tetragonal Cu6BaAs2 in P4/mmm, No. 123, r2SCAN-relaxed structure by r²SCAN → ballistic conductance per unit area across the (001) plane 0.318 ×10¹⁵ S/m², ballistic conductance per unit area across the (100) plane 0.434 ×10¹⁵ S/m², ballistic conductance per unit area across the (110) plane 0.485 ×10¹⁵ S/m², ballistic conductance per unit area across the (101) plane 0.445 ×10¹⁵ S/m², ballistic conductance per unit area across the (111) plane 0.482 ×10¹⁵ S/m²
orthorhombic NiTaB2 in Pnma, No. 62, relaxed using the r2SCAN functional, b the shortest axis and c the longest by HSE → ballistic conductance per unit area across the (001) plane 0.206 ×10¹⁵ S/m², ballistic conductance per unit area across the (100) plane 0.450 ×10¹⁵ S/m², ballistic conductance per unit area across the (010) plane 0.380 ×10¹⁵ S/m², ballistic conductance per unit area across the (110) plane 0.368 ×10¹⁵ S/m², ballistic conductance per unit area across the (101) plane 0.387 ×10¹⁵ S/m², ballistic conductance per unit area across the (011) plane 0.363 ×10¹⁵ S/m²
orthorhombic Sn2Lu in Cmcm, No. 63, structure optimized with r2SCAN, axes chosen so that b > a > c by HSE → ballistic conductance per unit area across the (111) plane 0.522 ×10¹⁵ S/m²
MgZn2-type Na2K, r2SCAN-relaxed structure by GGA-PBEsol (remark: a lower, magnetic state may exist) → ballistic conductance per unit area across the (0001) plane 0.316 ×10¹⁵ S/m², ballistic conductance per unit area across the (10-10) plane 0.315 ×10¹⁵ S/m², ballistic conductance per unit area across the (11-20) plane 0.316 ×10¹⁵ S/m², ballistic conductance per unit area across the (10-11) plane 0.331 ×10¹⁵ S/m²
orthorhombic PtLi2H2 in Immm, No. 71, structure optimized with r2SCAN, axes chosen so that c > b > a by LAK → ballistic conductance per unit area across the (001) plane 0.0561 ×10¹⁵ S/m², ballistic conductance per unit area across the (100) plane 0.359 ×10¹⁵ S/m², ballistic conductance per unit area across the (010) plane 0.253 ×10¹⁵ S/m², ballistic conductance per unit area across the (110) plane 0.359 ×10¹⁵ S/m², ballistic conductance per unit area across the (101) plane 0.344 ×10¹⁵ S/m², ballistic conductance per unit area across the (011) plane 0.241 ×10¹⁵ S/m²
Lu5In3 in P63/mcm, r2SCAN structure by r2SCAN + SOC (remark: a lower, magnetic state may exist) → ballistic conductance per unit area across the (0001) plane 0.299 ×10¹⁵ S/m², ballistic conductance per unit area across the (10-10) plane 0.251 ×10¹⁵ S/m², ballistic conductance per unit area across the (11-20) plane 0.262 ×10¹⁵ S/m², ballistic conductance per unit area across the (10-11) plane 0.295 ×10¹⁵ S/m²
orthorhombic SnCa in Cmcm, No. 63, structure optimized with r2SCAN, axes chosen so that b > a > c by r²SCAN → ballistic conductance per unit area across the (111) plane 0.260 ×10¹⁵ S/m²
orthorhombic osmium diboride in Pmmn, No. 59, geometry optimized at the r²SCAN level, axis convention a < c < b by HSE → ballistic conductance per unit area across the (111) plane 0.402 ×10¹⁵ S/m²
C14 Ir2Mg, r2SCAN-relaxed structure by r²SCAN → ballistic conductance per unit area across the (0001) plane 0.614 ×10¹⁵ S/m², ballistic conductance per unit area across the (10-10) plane 0.672 ×10¹⁵ S/m², ballistic conductance per unit area across the (11-20) plane 0.679 ×10¹⁵ S/m², ballistic conductance per unit area across the (10-11) plane 0.704 ×10¹⁵ S/m²
α-Ti in P63/mmc by LAK (remark: not checked against measurements; the lattice has imaginary phonons at 295 K in one or more functionals) → ballistic conductance per unit area across the (0001) plane 0.653 ×10¹⁵ S/m², ballistic conductance per unit area across the (10-10) plane 0.580 ×10¹⁵ S/m², ballistic conductance per unit area across the (11-20) plane 0.592 ×10¹⁵ S/m², ballistic conductance per unit area across the (10-11) plane 0.599 ×10¹⁵ S/m², mean ballistic G/A, averaged over all planes 0.610 ×10¹⁵ S/m²
tetragonal Sn4RhLi in I4/mcm, No. 140, r2SCAN-relaxed structure by r²SCAN → ballistic conductance per unit area across the (001) plane 0.314 ×10¹⁵ S/m², ballistic conductance per unit area across the (100) plane 0.147 ×10¹⁵ S/m², ballistic conductance per unit area across the (110) plane 0.146 ×10¹⁵ S/m², ballistic conductance per unit area across the (101) plane 0.223 ×10¹⁵ S/m², ballistic conductance per unit area across the (111) plane 0.200 ×10¹⁵ S/m²
C54 TiGe2 in Fddd, with a the shortest axis and c the longest by r2SCAN + SOC (remark: not checked against measurements) → ballistic conductance per unit area across the (111) plane 0.538 ×10¹⁵ S/m², mean ballistic G/A, averaged over all planes 0.526 ×10¹⁵ S/m²
LuNi2Al3 in P6/mmm, r2SCAN structure by r2SCAN + SOC → ballistic conductance per unit area across the (0001) plane 0.495 ×10¹⁵ S/m², ballistic conductance per unit area across the (10-10) plane 0.424 ×10¹⁵ S/m², ballistic conductance per unit area across the (11-20) plane 0.421 ×10¹⁵ S/m², ballistic conductance per unit area across the (10-11) plane 0.508 ×10¹⁵ S/m²
Na3Pt4Ge4 in I-43m, r2SCAN structure by GGA-PBEsol → ballistic conductance per unit area across the (001) plane 0.300 ×10¹⁵ S/m², ballistic conductance per unit area across the (110) plane 0.299 ×10¹⁵ S/m², ballistic conductance per unit area across the (111) plane 0.310 ×10¹⁵ S/m²
hexagonal GaNi2 in P63/mmc, No. 194, r2SCAN-relaxed structure by LAK (remark: the lattice has imaginary phonons at 295 K in one or more functionals) → ballistic conductance per unit area across the (0001) plane 0.457 ×10¹⁵ S/m², ballistic conductance per unit area across the (10-10) plane 0.744 ×10¹⁵ S/m², ballistic conductance per unit area across the (11-20) plane 0.720 ×10¹⁵ S/m², ballistic conductance per unit area across the (10-11) plane 0.647 ×10¹⁵ S/m²
α-ThSi2-type lanthanum disilicide in I41/amd, No. 141 by LAK (remark: not checked against measurements) → ballistic conductance per unit area across the (001) plane 0.480 ×10¹⁵ S/m², ballistic conductance per unit area across the (100) plane 0.521 ×10¹⁵ S/m², ballistic conductance per unit area across the (110) plane 0.527 ×10¹⁵ S/m², ballistic conductance per unit area across the (101) plane 0.511 ×10¹⁵ S/m², ballistic conductance per unit area across the (111) plane 0.526 ×10¹⁵ S/m², mean ballistic G/A, averaged over all planes 0.510 ×10¹⁵ S/m²
Ni3Sn-type lanthanum trialuminide in P63/mmc, No. 194, r2SCAN-relaxed structure by r2SCAN + SOC → ballistic conductance per unit area across the (0001) plane 0.466 ×10¹⁵ S/m², ballistic conductance per unit area across the (10-10) plane 0.223 ×10¹⁵ S/m², ballistic conductance per unit area across the (11-20) plane 0.225 ×10¹⁵ S/m², ballistic conductance per unit area across the (10-11) plane 0.394 ×10¹⁵ S/m²
orthorhombic Sn2Ga3Ni5 in Cmcm, No. 63, geometry optimized at the r²SCAN level, axis convention a < c < b by r²SCAN → ballistic conductance per unit area across the (001) plane 0.453 ×10¹⁵ S/m², ballistic conductance per unit area across the (100) plane 0.698 ×10¹⁵ S/m², ballistic conductance per unit area across the (010) plane 0.502 ×10¹⁵ S/m², ballistic conductance per unit area across the (110) plane 0.700 ×10¹⁵ S/m², ballistic conductance per unit area across the (101) plane 0.689 ×10¹⁵ S/m², ballistic conductance per unit area across the (011) plane 0.494 ×10¹⁵ S/m²
Ba3Rh4Ge16 in I4/mmm, r2SCAN structure by LAK → ballistic conductance per unit area across the (001) plane 0.256 ×10¹⁵ S/m², ballistic conductance per unit area across the (100) plane 0.383 ×10¹⁵ S/m², ballistic conductance per unit area across the (110) plane 0.379 ×10¹⁵ S/m², ballistic conductance per unit area across the (101) plane 0.376 ×10¹⁵ S/m², ballistic conductance per unit area across the (111) plane 0.376 ×10¹⁵ S/m²
tetragonal Ga2Cd2Sr in I4/mmm, No. 139, r2SCAN-relaxed structure by r2SCAN + SOC → ballistic conductance per unit area across the (001) plane 0.589 ×10¹⁵ S/m², ballistic conductance per unit area across the (100) plane 0.450 ×10¹⁵ S/m², ballistic conductance per unit area across the (110) plane 0.454 ×10¹⁵ S/m², ballistic conductance per unit area across the (101) plane 0.480 ×10¹⁵ S/m², ballistic conductance per unit area across the (111) plane 0.467 ×10¹⁵ S/m²
C15 LuAl2 by r2SCAN + SOC (remark: not checked against measurements) → ballistic conductance per unit area across the (001) plane 0.510 ×10¹⁵ S/m², ballistic conductance per unit area across the (110) plane 0.527 ×10¹⁵ S/m², ballistic conductance per unit area across the (111) plane 0.534 ×10¹⁵ S/m², mean ballistic G/A, averaged over all planes 0.525 ×10¹⁵ S/m²
Al2NiSc in Cmcm, r2SCAN structure, axes a < c < b by LAK → ballistic conductance per unit area across the (001) plane 0.350 ×10¹⁵ S/m², ballistic conductance per unit area across the (100) plane 0.552 ×10¹⁵ S/m², ballistic conductance per unit area across the (010) plane 0.415 ×10¹⁵ S/m², ballistic conductance per unit area across the (110) plane 0.559 ×10¹⁵ S/m², ballistic conductance per unit area across the (101) plane 0.505 ×10¹⁵ S/m², ballistic conductance per unit area across the (011) plane 0.407 ×10¹⁵ S/m²
La7Rh3 in P63mc, r2SCAN structure by GGA-PBEsol → ballistic conductance per unit area across the (0001) plane 0.304 ×10¹⁵ S/m², ballistic conductance per unit area across the (10-10) plane 0.229 ×10¹⁵ S/m², ballistic conductance per unit area across the (11-20) plane 0.230 ×10¹⁵ S/m², ballistic conductance per unit area across the (10-11) plane 0.287 ×10¹⁵ S/m²
orthorhombic trinickel boride in Pnma, No. 62, structure optimized with r2SCAN, axes chosen so that b > a > c by GGA-PBEsol → ballistic conductance per unit area across the (111) plane 0.711 ×10¹⁵ S/m²